compound; space group; system; functional; result
rhombohedral ordered Sc2Cd0.5Zn0.5Cu; R-3m, rhombohedral; -0.75% (0001) biaxial strain; PET-OMat-S (machine-learned potential); mean atomic volume 18.7 Å3/atom
CdHgZn2S4; Pm; on the lattice of CdHgZn2Se4; PBEsol; "polycrystalline shear modulus in the Voigt-Reuss-Hill approximation 23.43 GPa; polycrystalline Young's modulus (Hill) 56.93 GPa; VRH Poisson's ratio 0.215; speed of sound (longitudinal, polycrystalline) 3.707 km/s; polycrystalline transverse sound velocity 2.234 km/s"
ScPS2Se2; P1; -; HSE06; "calculated direct band gap 1.946 eV; hole conductivity effective mass (directional harmonic mean) 1.150 m_0; polycrystalline shear modulus in the Voigt-Reuss-Hill approximation 14.00 GPa; polycrystalline Young's modulus (Hill) 35.43 GPa; VRH Poisson's ratio 0.265; speed of sound (longitudinal, polycrystalline) 3.681 km/s"
trigonal Cd2Zn4S3Se3; P3m1, trigonal; -; r²SCAN; mean atomic volume 23.0 Å3/atom
hexagonal CuSi; P6_3/mmc, hexagonal; -; RPA@r2SCAN; heat of formation 0.53 eV per atom
tetragonal Zr2WSi2; P4/mbm, tetragonal; -; HSE12s; calculated band-gap energy 0.00 eV
monoclinic Mo3VSe4Te4; Pm, monoclinic; uniaxial strain ε = -4.5% along [010]; r²SCAN; N(E) within ~0.4 eV of E_F 0.378 states/eV per atom
In3Sc2N5; C2/m; +3% uniaxial strain along [001]; HSE06; calculated direct band gap 2.542 eV